First-principles data

With r²SCAN+rVV10, we obtain for NbFr5S4Cl2 (Amm2, No. 38) an avg. Bader charge (Fr) of 0.84 e, an avg. Bader charge (Nb) of 1.95 e, an avg. Bader charge (S) of -1.11 e and an avg. Bader charge (Cl) of -0.86 e. With r2SCAN, we obtain for Pd2MnSc (P4/mmm, No. 123) an electron occupation of the 3d subshell per scandium atom of 1.8, a band center ε_3d − EF of occupied Sc states of -2.95 eV, an electron occupation of the 3d subshell per manganese atom of 5.5, a band center ε_3d − EF of occupied Mn states of -3.30 eV, an electron occupation of the 4d subshell per palladium atom of 9.3 and a band center ε_4d − EF of occupied Pd states of -3.76 eV. With r2SCAN, we obtain for CuAuF4 (I4/mcm) a DOS at EF of 0.27 per eV per atom. Calculations on C18H20N2Se2 (P-1, No. 2) with r²SCAN+rVV10 yield a stiffness coefficient c45 of -2.3 GPa, a stiffness coefficient c46 of -2.7 GPa and a stiffness coefficient c56 of 3.2 GPa. Calculations on LaRuRhP2 (I-4m2) with r2SCAN (remark: metallic, and in good metals electrons carry most of the heat) yield a K/μ of 2.39, a longitudinal wave speed cL of 5.19 km/s, a shear-wave speed cs of 2.69 km/s, a vm of 3.01 km/s, a Debye characteristic temperature of 343 K and a κ_min of 0.86 W m⁻¹ K⁻¹. With r²SCAN+U, we obtain for Np3BaCs4O12 (Im-3m, No. 229) an electron occupation of the 5f subshell per neptunium atom of 3.6, an occupied Np 5f band center relative to the valence band maximum of -1.45 eV, an electron occupation of the 2p subshell per oxygen atom of 4.7 and an occupied O 2p band center relative to the valence band maximum of -1.97 eV. Calculations on PtCo2Te4 (Fd-3m, No. 227) with r2SCAN yield an avg. Bader charge (Co) of 0.11 e, an avg. Bader charge (Pt) of -0.53 e and an avg. Bader charge (Te) of 0.08 e. With r2SCAN, we obtain for Rh3NaCs2F12 (R-3m, No. 166) a mh (∥ ab) of 6.2 m0. Calculations on Pu2AgS4 (Fd-3m, No. 227) with r²SCAN+rVV10 yield a formation enthalpy of -1.51 eV per atom. Calculations on MoCrGa2O6 (C2/c, No. 15) with r²SCAN+U shifted to the HSE06 gap yield a RI (589 nm, ⊥ bc plane) of 2.06, a refractive index for 589 nm light polarised parallel to the b-axis of 2.13 and a c-axis refractive index at 589 nm of 2.15. Calculations on Pb2GaNa5 (P21/m, No. 11) with r2SCAN yield an electron occupation of the 4s subshell per gallium atom of 1.3, an occupied Ga 4s band center relative to the valence band maximum of -6.11 eV, an electron occupation of the 4p subshell per gallium atom of 2.2, an occupied Ga 4p band center relative to the valence band maximum of -2.43 eV, an electron occupation of the 6s subshell per lead atom of 1.6 and an occupied Pb 6s band center relative to the valence band maximum of -8.36 eV. With r2SCAN, we obtain for NiY4B14 (P4/mnc, No. 128) a shear modulus μ of 163 GPa, a modulus of elasticity of 379 GPa, a Poisson coefficient of 0.16, a density of 4.80 g/cm³, a bulk modulus B of 187 GPa and a universal anisotropy index A^U of 0.08. Calculations on Li8La7Ge10 (Cmmm) with r2SCAN yield a calculated Eg of 0.00 eV. With HSE06, we obtain for UCs3S4 (P2/c, No. 13) a calculated direct gap Eg^dir of 2.47 eV. With r2SCAN, we obtain for Pt3TaY2Si4 (P-4m2, No. 115) an avg. Bader charge (Y) of 1.79 e, an avg. Bader charge (Ta) of 0.99 e, an avg. Bader charge (Pt) of -2.13 e and an avg. Bader charge (Si) of 0.46 e. Calculations on CaWO4·2H2O (C2/c, No. 15) with r²SCAN+rVV10 yield a hole effective mass at 8° from the normal to the bc plane of 5.5 m0, a hole effective mass mh* at 8° from [001] of 21 m0 and a hole effective mass along the b axis of 40 m0.